Computed values

At the ωB97M-V//ωB97X-D3(BJ) level, loss of OH⁺ from gaseous SnF$_2$(OH)⁺ to leave neutral SnF$_2$ (remark: not checked against measurements) shows a dissociation energy at 0 K of 5.15 eV.
At the r²SCAN level, an O atom (bonded to 1 Ga and 2 Zn; 3.03 Å from the defect) at an O vacancy holding one H (charge -1; as H on metal; the missing O was bonded to 1 In and 2 Zn; nearest metals Zn at 1.2 Å, In at 1.9 Å, Zn at 2.1 Å, Ga at 3.1 Å and Zn at 3.7 Å) in amorphous InGaZnO4 of low density (5.53 g/cm³) (remark: not checked against measurements; a learned potential made the glass; metals trap two of the electrons, and in HSE06 such forms are almost never as stable as charge +1; includes a lasting rearrangement of the glass; without the cell's charged background, about 0.2 eV higher per unit of positive charge; with the core hole its sign may differ) shows an O 1s binding energy shift without final-state effects, relative to the O average in the defect-free film of -0.19 eV and a ΔE$_B$(O 1s, initial state) with respect to the same site in the defect-free cell of 0.33 eV.